We ran PBEsol on skutterudite LaRu4P12 (-1% equibiaxial strain in (001)) and found that its density is 5.929 g/cm³, its mean distance to the nearest neighbour is 2.336 Å, its shortest distance from P to its first shell of neighbours is 2.270 Å, its longest distance from P to its first shell of neighbours is 2.345 Å and its strain normal to the (001) plane is 0.711 %.
We ran PBE on GeBiSbSe4 (I-4m2) and found that its density is 6.191 g/cm³, its mean distance to the nearest neighbour is 2.837 Å, its lattice constant a is 5.799 Å, its lattice constant c is 11.47 Å and its mean distance from the Se site to its first shell of neighbours is 2.889 Å.
When LuYAl2O6 (Imm2) is calculated with r²SCAN, the density is 6.859 g/cm³, the mean distance to the nearest neighbour is 1.949 Å, the lattice constant a is 5.187 Å, the lattice constant b is 7.412 Å, the lattice constant c is 5.212 Å and the mean distance from the Lu site to its 12 nearest neighbours is 2.623 Å.
We ran PBEsol on GaLuO3 (R3) and found that its density is 8.184 g/cm³ and its mean distance to the nearest neighbour is 2.013 Å. In the lab, GaLuO3 (phase not stated) shows a density of 8.8 g/cm³.
When Sr2ZrFeO6 (Fm-3m) (+1.6% uniaxial deformation along [110]) is calculated with PBE, the density is 5.524 g/cm³, the mean distance to the nearest neighbour is 2.092 Å, the shortest distance from O to its first shell of neighbours is 1.885 Å, the longest distance from O to its first shell of neighbours is 2.085 Å and the mean transverse strain is -0.413 %.
We ran PBEsol on TaBGe2 (R3m) and found that its density is 9.307 g/cm³, its mean distance to the nearest neighbour is 2.371 Å, its lattice constant a is 3.186 Å, its lattice constant c is 20.52 Å and its mean distance from the Ta site to its 3 nearest neighbours is 2.275 Å.
When AuSb4 (Ccce) is calculated with r²SCAN, the density is 8.236 g/cm³, the mean distance to the nearest neighbour is 2.779 Å, the lattice constant a is 6.404 Å, the lattice constant b is 12.91 Å, the lattice constant c is 6.672 Å and the mean distance from the Sb site to its 4 nearest neighbours is 3.016 Å.
We ran PBEsol on TlScTe2 (P4/mmm) and found that its density is 7.949 g/cm³, its mean distance to the nearest neighbour is 3.247 Å, its lattice constant a is 5.269 Å, its lattice constant c is 3.796 Å and its mean distance from the Sc site to its 10 nearest neighbours is 3.343 Å.
When WTaGe2Si2 (P4/mmm) is calculated with PBEsol, the density is 10.74 g/cm³, the mean distance to the nearest neighbour is 2.647 Å, the lattice constant a is 3.274 Å, the lattice constant c is 8.165 Å and the mean distance from the Ta site to its 10 nearest neighbours is 2.724 Å.
We ran PBEsol on Au3NiSn4 (P-3m1) and found that its density is 11.24 g/cm³, its mean distance to the nearest neighbour is 2.686 Å, its lattice constant a is 4.199 Å, its lattice constant c is 10.88 Å and its mean distance from the Ni site to its 8 nearest neighbours is 2.639 Å.
We ran PBE on PbSrTi2O6 (Pmm2) and found that its density is 5.811 g/cm³, its mean distance to the nearest neighbour is 1.992 Å, its lattice constant a is 3.813 Å, its lattice constant b is 7.668 Å, its lattice constant c is 4.756 Å and its mean distance from the Ti site to its 6 nearest neighbours is 2.114 Å.
When Pb3SnZr2O9 (Cmmm) is calculated with r²SCAN, the density is 8.329 g/cm³, the mean distance to the nearest neighbour is 2.184 Å, the lattice constant a is 5.851 Å, the lattice constant b is 17.59 Å, the lattice constant c is 4.134 Å and the mean distance from the Sn site to its 6 nearest neighbours is 2.043 Å.
When GaInAsSb (P3m1) is calculated with PBE, the density is 5.299 g/cm³, the mean distance to the nearest neighbour is 2.637 Å, the lattice constant a is 4.385 Å, the lattice constant c is 21.52 Å and the mean distance from the In site to its 4 nearest neighbours is 2.737 Å.
When In2NP (R3m) is calculated with PBE, the density is 5.428 g/cm³, the mean distance to the nearest neighbour is 2.296 Å, the lattice constant a is 3.878 Å, the lattice constant c is 19.35 Å and the mean distance from the In site to its first shell of neighbours is 2.344 Å.
When Zr2Ru2AsP (P-6) is calculated with LDA, the density is 8.895 g/cm³, the mean distance to the nearest neighbour is 2.526 Å, the lattice constant a is 6.409 Å, the lattice constant c is 7.721 Å and the mean distance from the Zr site to its 15 nearest neighbours is 2.984 Å.
When K2RbBiI6 (Fm-3m) is calculated with PBEsol, the density is 3.589 g/cm³, the mean distance to the nearest neighbour is 3.365 Å, the lattice constant a is 12.80 Å and the mean distance from the K site to its 12 nearest neighbours is 4.530 Å.
When GaAlNAs (P3m1) is calculated with PBEsol, the density is 4.674 g/cm³, the mean distance to the nearest neighbour is 2.060 Å, the lattice constant a is 3.565 Å, the lattice constant c is 5.990 Å and the mean distance from the As site to its 4 nearest neighbours is 2.375 Å.
We ran PBEsol on NbSiBi (P4/nmm) and found that its density is 9.561 g/cm³, its mean distance to the nearest neighbour is 2.725 Å, its lattice constant a is 3.701 Å, its lattice constant c is 8.369 Å and its mean distance from the Bi site to its 9 nearest neighbours is 3.134 Å.
We ran PBE on MgHg4O5 (R3m) and found that its density is 8.860 g/cm³, its mean distance to the nearest neighbour is 2.151 Å, its lattice constant a is 3.554 Å, its lattice constant c is 46.59 Å and its mean distance from the Hg site to its 4 nearest neighbours is 2.282 Å.
When HfTaS2Se2 (P3m1) is calculated with PBE+D3(BJ), the density is 7.572 g/cm³, the mean distance to the nearest neighbour is 2.547 Å, the lattice constant a is 3.525 Å, the lattice constant c is 11.85 Å and the mean distance from the Ta site to its 6 nearest neighbours is 2.555 Å.
We ran PBE on GaAlO3 (R3) and found that its density is 5.105 g/cm³, its mean distance to the nearest neighbour is 1.904 Å, its lattice constant a is 4.939 Å and its lattice constant c is 26.74 Å.
When Pd3Bi2Se2 (R-3m) is calculated with PBEsol, the density is 10.18 g/cm³, the mean distance to the nearest neighbour is 2.601 Å, the lattice constant a is 5.956 Å, the lattice constant c is 14.26 Å and the mean distance from the Se site to its 3 nearest neighbours is 2.459 Å.
When CuBiO2 (P4mm) is calculated with PBE+D3(BJ), the density is 8.944 g/cm³, the mean distance to the nearest neighbour is 2.120 Å, the lattice constant a is 4.050 Å, the lattice constant c is 3.447 Å and the mean distance from the Cu site to its 4 nearest neighbours is 2.052 Å.
When CoAg (Pmma) is calculated with PBE, the density is 9.478 g/cm³ and the mean distance to the nearest neighbour is 2.584 Å.